Simulation summary

Task: estimate the SevenNet-0 (machine-learned potential) result for the IrGaGe2(110) surface (Cmcm, No. 63) (film thickness 10.7 Å).
Answer: surface energy γ 0.89 J/m²